{"formula": "ferroelectric orthorhombic hafnium oxide", "case": "La_Hf–C_O complex, charge -1, at a 4-fold site of O, C1 symmetry", "xc": "DFT (r2SCAN)", "bond length C-O (at the defect) [Å]": 1.580, "net spin moment [μB]": 0}